DFT results

- InP (indium(III) phosphide), interstitial H adjacent to Si at the In position, charge +1, spin 1/2, about C3v symmetry, nucleus: P with 1 H at 1.58 Å and 3 In at 2.55 Å, with the most spin: hybrid DFT (HSE06) (remark: this charge is never the stable one; the isotropic part lacks core polarization) ³¹P principal hyperfine coupling constant (smallest in magnitude) 214 MHz, median-magnitude eigenvalue of A(³¹P) 214 MHz, largest-magnitude principal value of the ³¹P hyperfine tensor 594 MHz
- Ge(001)-(2×1), bare except at the reaction site, reaction SiH2CH3* → SiH(CH3)* + H* (decomposition of an adsorbed fragment; the group's H moves to a surface Ge atom that is bonded to its site, and its Si atom bonds to a surface Ge atom that is bonded to its site) at neighbouring atoms of two dimers in one row (Ge-SiH2CH3 and Ge-H), lateral cell area of 2.56 nm²: transition-state theory on rev-vdW-DF2//r2SCAN+rVV10 (remark: r2SCAN+rVV10 missed its lab check on barriers; a state with two lone dangling bonds may have a lower, spin-polarized form; the reference surface relaxed to a lower form) log10 of the rate coefficient for crossing the barrier, in s⁻¹, at 300 °C 7.4, log10 of the rate coefficient for crossing the barrier, in s⁻¹, at 400 °C 8.1, log10 of the rate coefficient for crossing the barrier, in s⁻¹, at 500 °C 8.7
- amorphous Ga-Zn-O with Ga:Zn = 5:1, Ga atom (bonded to 4 O; to 5 O without the defect; 2.32 Å from the defect) at an O vacancy (charge +2; the missing O was bonded to 3 Ga; nearest metals Ga at 2.3 Å, Ga at 2.3 Å, Ga at 2.9 Å, Ga at 3.0 Å and Zn at 3.3 Å): LAK on r2SCAN geometries (remark: such values missed their lab check; a learned potential made the glass; includes a lasting rearrangement of the glass) nuclear quadrupole coupling constant C_Q of ⁷¹Ga -23.3 MHz
- substitutional Ni on the Cu site at the coincidence-site interface of Al-terminated θ-CuAl$_{2}$(001) and Ta-terminated WC-structured TaN(0001), substituting for Cu 3.1 Å from the interface plane, one solute atom per 1.08 nm², matched at 3:15 surface cells, rotated by 15°, TaN strained by 0.1% and -3.7%: DFT (r2SCAN) (remark: not checked against measurements; an idealized interface, with no sites tried inside the TaN) ΔE$_{seg}$ from a substitutional site in bulk CuAl$_{2}$ (negative = attractive) 0.11 eV